Crystal & Space group & Case & Theory & Remark & Result \\
\hline
aluminum nitride & - & vacancy–Ga defect pair (V_{Al}–Ga_{Al}), charge -1, spin 1, about C1 symmetry, nucleus: Al with 4 N at 1.86 to 1.89 Å, 1.89 Å from the atom with the most spin & DD-PBE0 on HSE06 geometries & - & e²qQ/h of ²⁷Al 4.21 MHz; spin-up minus spin-down electron count in the atom's Voronoi cell 0.004 electrons \\
corundum (aluminum oxide) & - & Mn substitutional on Al (Mn_{Al}), charge +1, spin 3/2, about C3 symmetry, nucleus: Al with 6 O at 1.85 to 1.97 Å, 3.49 Å from the atom with the most spin, mean of 3 alike & r2SCAN on HSE06 geometries & the sign means little, as η is near 1 & e²qQ/h of ²⁷Al 2.24 MHz \\
monoclinic hafnia & P2₁/c, monoclinic & S–Al defect pair (S_{O}–Al_{Hf}), charge 0, spin 1/2, on the O site with 3 Hf at a mean 2.08 Å, about C1 symmetry, nucleus: Al with 4 O at 1.76 to 2.09 Å and 1 S at 2.25 Å, part of the defect, 2.25 Å from the atom with the most spin & DD-PBE0 on HSE06 geometries & this charge is never the stable one & e²qQ/h of ²⁷Al -7.45 MHz; spin-up minus spin-down electron count in the atom's Voronoi cell -0.003 electrons \\